Calculated properties

r²SCAN run on benitoite-type BaTiSi3O9 finished: optical dielectric constant calculated with r2SCAN = 3.13
r²SCAN run on BaBi2O6 [P-31m, trigonal] finished: optical dielectric constant calculated with r2SCAN = 3.98
r²SCAN run on chalcopyrite BeSiAs2 [I-42d, tetragonal] finished: optical dielectric constant calculated with r2SCAN = 9.63
r²SCAN run on SbSe2 [C2/m] finished: optical dielectric constant calculated with r2SCAN = 13.85
r²SCAN run on BaCdSe2 [Pnma, orthorhombic] finished: optical dielectric constant calculated with r2SCAN = 6.22
r²SCAN run on SrSn3O4 [P-62c, hexagonal] finished: optical dielectric constant calculated with r2SCAN = 5.77
r²SCAN run on PbBe15Te8S8 [C2] finished: optical dielectric constant calculated with r2SCAN = 6.82
r²SCAN run on LaAgTiO4 [P4/nmm, tetragonal] finished: optical dielectric constant calculated with r2SCAN = 5.27
r²SCAN run on InSbS4 [P2/m, monoclinic] finished: optical dielectric constant calculated with r2SCAN = 7.62
r²SCAN run on Cd4TeS3 [R3m] finished: optical dielectric constant calculated with r2SCAN = 6.50
r²SCAN run on ScIn3O6 [Ia-3, cubic] finished: optical dielectric constant calculated with r2SCAN = 4.24
r²SCAN run on ordered Sb2Se1.5S1.5 [P21/m, monoclinic] finished: optical dielectric constant calculated with r2SCAN = 12.35
r²SCAN run on HgCd2Se3 [Cc, monoclinic] finished: optical dielectric constant calculated with r2SCAN = 8.32
r²SCAN run on Ba3CaNb2O9 [P-3m1, trigonal] finished: optical dielectric constant calculated with r2SCAN = 4.41
r²SCAN run on AgHg2GaS4 [I-42m] finished: optical dielectric constant calculated with r2SCAN = 7.98
r²SCAN run on AgIn2AsSe2 [Cc, monoclinic] finished: optical dielectric constant calculated with r2SCAN = 10.58